formula & symmetry & system & functional & calculated bandgap [eV] \\
\hline
Ca2 O6 Sn1 Zr1 & #38 & on the lattice of Ca2TiSnO6 & DFT-PBE & 2.9 \\